First-principles data

Nb₂VCN₂ [I4/mmm], neutral Nb-site vacancy, 30 atoms per supercell by optB86b-vdW => D(E) averaged from about 0.4 eV below to about 0.4 eV above E_F 0.447 states/eV per atom
Ba2TiNbO6 [Fm-3m] by PBEsol => D(E) averaged from about 0.4 eV below to about 0.4 eV above E_F 0.210 states/eV per atom
Si6C5Ge [Pmm2], neutral Ge-on-C antisite (site 3 of 3), 48-atom cell by r2SCAN => D(E) averaged from about 0.4 eV below to about 0.4 eV above E_F 0.071 states/eV per atom
CoP₃ skutterudite, neutral Co-site vacancy, 32 atoms per supercell by PBE => D(E) averaged from about 0.4 eV below to about 0.4 eV above E_F 0.211 states/eV per atom
Ti3Co3GeSi2 [P31m] by vdW-DF-C09 => D(E) averaged from about 0.4 eV below to about 0.4 eV above E_F 0.727 states/eV per atom
HfZr3N4 [Pm-3m] by MS2 => D(E) averaged from about 0.4 eV below to about 0.4 eV above E_F 0.311 states/eV per atom
hafnium germanide (Hf₃Ge₂) [P4/mbm], neutral B interstitial defect, 30 atoms per supercell by rev-vdW-DF2 => D(E) averaged from about 0.4 eV below to about 0.4 eV above E_F 0.559 states/eV per atom
Y-Ru-Co compound Y₂Ru₃Co [R3̄m] by PBEsol (remark: doubtful) => D(E) averaged from about 0.4 eV below to about 0.4 eV above E_F 1.247 states/eV per atom, spin polarization near the Fermi level -19.14 %
δ′-Ti₂N, neutral Ti self-interstitial, 30 atoms per supercell by PBEsol => D(E) averaged from about 0.4 eV below to about 0.4 eV above E_F 0.555 states/eV per atom
HfZrGe₂S₈ [P422], N incorporated on the S sublattice, 12.5% N-doped by optB88-vdW => D(E) averaged from about 0.4 eV below to about 0.4 eV above E_F 0.258 states/eV per atom
C49 HfSi₂ [Cmcm], neutral Hf-site vacancy, 30 atoms per supercell by PBE => D(E) averaged from about 0.4 eV below to about 0.4 eV above E_F 0.220 states/eV per atom
SnSi₄C₃Ge₂ [Cm] by rSCAN => D(E) averaged from about 0.4 eV below to about 0.4 eV above E_F 0.173 states/eV per atom
MnP-type PdSi [Pnma], Sb incorporated on the Si sublattice, substitution level 1/16 by PBE => D(E) averaged from about 0.4 eV below to about 0.4 eV above E_F 0.291 states/eV per atom
yttrium iridium silicide (YIr₂Si₂) [I4/mmm] by PBEsol => D(E) averaged from about 0.4 eV below to about 0.4 eV above E_F 0.325 states/eV per atom
Si₄C₃Ge [Amm2], neutral Ge-site vacancy, 32 atoms per supercell by PBEsol => D(E) averaged from about 0.4 eV below to about 0.4 eV above E_F 0.109 states/eV per atom
rock-salt LaS, Se incorporated on the S sublattice, 3.7% Se-doped by revPBE => D(E) averaged from about 0.4 eV below to about 0.4 eV above E_F 0.514 states/eV per atom